DFT results

1. Mg0.25Zn0.75O/ZnO interface, (0001) orientation, at the in-plane lattice constant of In0.3125Al0.6875N: HSE06 + spin-orbit coupling band offset CBM(ZnO) − CBM(Mg0.25Zn0.75O) -0.369 eV, calculated energy gap of Mg0.25Zn0.75O 3.04 eV, calculated energy gap of ZnO 2.47 eV
2. BAs(110)/Sc2O3(110): r2SCAN+rVV10 interface separation energy 1.82 J/m2, shortest interatomic distance across the interface 1.47 angstrom, dipole-induced potential shift at the interface 3.43 eV
3. Si(111)/YF3(101): r2SCAN+rVV10 with HSE06 band edges band offset VBM(Si) − VBM(YF3) 7.14 eV, band offset CBM(Si) − CBM(YF3) -2.06 eV
4. Y5Ge3 (P63/mcm, #193): DFT-r2SCAN volumetric mass density 5.46 g/cm³, decomposition energy (negative if stable) -41 meV atom⁻¹, cohesive energy per atom 4.96 eV/atom, density of states at the Fermi energy 0.49 per eV per atom [measured: density 5.4 g/cm³ (hexagonal)]
5. Al(111)/MgPSe3(0001): r2SCAN+rVV10 (remark: this method failed a lab check: work of separation) interface separation energy 0.419 J/m2
6. SnO(001)/tetragonal HfO2(001), lattice match 2: r2SCAN+rVV10 with HSE06 band edges band offset VBM(SnO) − VBM(HfO2) 4.70 eV, band offset CBM(SnO) − CBM(HfO2) -1.37 eV
7. PbI2(0001) [4H polytype]/VS4(11-1): r2SCAN+rVV10 with HSE06 band edges band offset VBM(PbI2) − VBM(VS4) -1.15 eV, band offset CBM(PbI2) − CBM(VS4) -0.508 eV
8. I4/mmm WSi2(110) on P-6m2 WN(0001), fit 3: r2SCAN+rVV10 interface separation energy 5.50 J/m2, shortest interatomic distance across the interface 2.46 angstrom, Φ(WSi2) − Φ(WN) -0.939 eV
9. Fm-3m CaF2(111) on I41/a CaZnF4(112): r2SCAN+rVV10 with HSE06 band edges band offset VBM(CaF2) − VBM(CaZnF4) -0.604 eV, band offset CBM(CaF2) − CBM(CaZnF4) 1.07 eV
10. Pnma Sb2S3(101) on Amm2 BaTiO3(100), fit 2: r2SCAN+rVV10 interface separation energy 0.637 J/m2, shortest interatomic distance across the interface 2.13 angstrom, dipole-induced potential shift at the interface 1.11 eV
11. PbSnO3/YGa0.25In0.75O3 on PbSnO3(001): a dielectric-dependent hybrid + spin-orbit coupling (remark: this method failed a lab check: barrier for electrons) band offset CBM(YGa0.25In0.75O3) − CBM(PbSnO3) 1.19 eV
12. InGaSb2(100) [zincblende (110)]/Ca2AsI(10-14), lattice match 2: r2SCAN+rVV10 with HSE06 band edges band offset VBM(InGaSb2) − VBM(Ca2AsI) 0.787 eV, band offset CBM(InGaSb2) − CBM(Ca2AsI) -1.20 eV
13. ZnS0.25Se0.625Te0.125/ZnS0.375Se0.625 interface, (001) orientation, at the in-plane lattice constant of ZnS0.1875Se0.8125: HSE06 + spin-orbit coupling band offset CBM(ZnS0.375Se0.625) − CBM(ZnS0.25Se0.625Te0.125) 0.0426 eV, band offset VBM(ZnS0.25Se0.625Te0.125) − VBM(ZnS0.375Se0.625) 0.352 eV, calculated energy gap of ZnS0.25Se0.625Te0.125 2.18 eV, calculated energy gap of ZnS0.375Se0.625 2.57 eV
14. Hg0.625Mg0.375Te/MgTe interface, (001) orientation, at the in-plane lattice constant of CdTe: HSE06 + spin-orbit coupling band offset CBM(MgTe) − CBM(Hg0.625Mg0.375Te) 1.42 eV, band offset VBM(Hg0.625Mg0.375Te) − VBM(MgTe) 0.747 eV, calculated energy gap of Hg0.625Mg0.375Te 0.767 eV, calculated energy gap of MgTe 2.93 eV
15. Au(100)/Ag2SiS3(001): r2SCAN+rVV10 shortest interatomic distance across the interface 2.67 angstrom, dipole-induced potential shift at the interface 0.373 eV
16. Cs(110)/Zr3Si(110): r2SCAN+rVV10 interface separation energy 0.737 J/m2, shortest interatomic distance across the interface 3.91 angstrom, Φ(Cs) − Φ(Zr3Si) -1.73 eV